Computed values

* Heusler NbRu2Al, zinc incorporated on the ruthenium sublattice (Zn(Ru)), 1 in 16: PET-OMat-S (machine-learned potential) ΔE_sub 1.70 eV
* Co5Ni2Ga [Amm2, No. 38], silicon incorporated on the gallium sublattice (Si(Ga)), 1 in 4: r2SCAN+rVV10 (remark: doubtful: it includes the strain energy of another functional's geometry) ΔE_sub -0.65 eV
* Hf3N2O3 [Cmc21, No. 36], sulfur incorporated on the nitrogen sublattice (S(N)) (3-fold site), 1 in 8: PBEsol ΔE_sub 1.75 eV
* TiSTe [P2/m, No. 10], selenium incorporated on the tellurium sublattice (Se(Te)), 1 in 8: MACE-MPA-0 (machine-learned potential) (remark: doubtful: it includes the strain energy of another functional's geometry) ΔE_sub -0.70 eV
* SrAl4O7 (strontium dialuminate) [C2/c, No. 15], hydrogen incorporated on the oxygen sublattice (H(O)) (site 1 of 4), 1 in 28: r2SCAN ΔE_sub 7.68 eV
* CdInAlSe4 [I-4, No. 82], chlorine incorporated on the selenium sublattice (Cl(Se)), 1 in 20: r2SCAN ΔE_sub 0.36 eV
* Ag5Pb2O6 [P-31m], N substituting for O, 1 in 12: PBEsol ΔE_sub 2.92 eV
* CdHg2STe2 [Cm, No. 8], lithium incorporated on the cadmium sublattice (Li(Cd)), 1 in 6: MACE-MPA-0 (machine-learned potential) ΔE_sub -0.82 eV
* Ba2ZnSn [Fm-3m], Ca substituting for Ba, 1 in 16: GAM ΔE_sub 0.05 eV
* A15 Mo3Sn, gallium incorporated on the tin sublattice (Ga(Sn)), 1 in 8: SevenNet-0 (machine-learned potential) ΔE_sub -0.68 eV
* In3AlP2As2 [Amm2], Ga substituting for In (site 2 of 2), 1 in 12: rev-vdW-DF2 (remark: doubtful: it includes the strain energy of another functional's geometry) ΔE_sub -0.38 eV
* Sr3Pt7Zn2 [C2/m, No. 12], indium incorporated on the zinc sublattice (In(Zn)), 1 in 6: PBEsol ΔE_sub 0.37 eV
* Ta3Mo2 [I4/mmm, No. 139], vanadium incorporated on the molybdenum sublattice, 1 in 10: r2SCAN ΔE_sub 0.50 eV
* stannite Cu2HgSnTe4, molybdenum incorporated on the copper sublattice (Mo(Cu)), 1 in 8: PBEsol (remark: doubtful) ΔE_sub 2.32 eV
* monoclinic aluminum niobate, hafnium incorporated on the aluminum sublattice (Hf(Al)), 1 in 6: HSE06 ΔE_sub 0.12 eV
* In2GaP2Sb [I-4m2, No. 119], zinc incorporated on the indium sublattice (Zn(In)), 1 in 10: r2SCAN ΔE_sub 0.17 eV
* CaZrTi2O7 [C2, No. 5], phosphorus incorporated on the oxygen sublattice (P(O)) (site 3 of 4), 1 in 21: r2SCAN+D3(BJ)-ATM (remark: doubtful: it includes the strain energy of another functional's geometry) ΔE_sub 6.16 eV
* In3Al2P3Sb2 [Cm, No. 8], germanium incorporated on the phosphorus sublattice (Ge(P)) (site 3 of 3), 1 in 9: PBEsol ΔE_sub 1.26 eV
* beta-aluminum titanate [Cmcm, No. 63], tungsten incorporated on the titanium sublattice (W(Ti)), 1 in 6: PBEsol ΔE_sub 5.13 eV
* SrMg2In9 [P4/mmm, No. 123], lithium incorporated on the magnesium sublattice (Li(Mg)), 1 in 8: PET-OMat-S (machine-learned potential) ΔE_sub -0.33 eV
* NbAs2 [C2/m], Zr substituting for Nb, 1 in 16: r2SCAN ΔE_sub -0.46 eV
* beta-zinc molybdate, hydrogen incorporated on the oxygen sublattice (H(O)) (2-fold site), 1 in 16: PBEsol ΔE_sub 3.84 eV
* Zr6AlTe2 [P31m, No. 157], bromine incorporated on the tellurium sublattice (Br(Te)), 1 in 6: PBEsol ΔE_sub 1.50 eV
* 4H-NbSe2 [P-6m2], As substituting for Se (site 4 of 4), 1 in 24: r2SCAN+D3(BJ) ΔE_sub 1.69 eV